DFT (r2SCAN) gives a neutral Al vacancy in BaAl2Se2Te2 (Cccm) (28-atom cell) a net spin moment of the cell of 1 μB and a largest spin moment on one atom of 0.284 μB.
PBEsol+SOC gives zirconium on the zinc site (site 2 of 2) in 4H-zinc(II) sulfide (1-in-16 replacement) (remark: doubtful: the moment doesn't fit the electron count, so bands are partly filled on this k-mesh) a net spin moment of the cell of 1.893 μB, a largest spin moment on one atom of 1.006 μB and a largest orbital moment on one atom, in size of 0.068 μB.